{"compound": "Al2O3 on the As-terminated GaAs(001) surface", "system": "As atom (bonded to 1 As at 2.48 Å, 2 Ga at 2.49 to 2.57 Å and 1 Al at 2.72 Å; 2.5 Å from the defect's centre; 0.9 Å into the GaAs from the interface) at an As dangling bond (backed by two Ga and one Al) (charge +1; 1.0 Å into the GaAs from the interface) in a stack", "method": "HSE06 ΔSCF", "remark": "atoms' shifts narrowly missed their lab check; one small model of the interface", "As 3d XPS peak shift towards higher binding energy from the mean peak position inside defect-free GaAs [eV]": 0.60}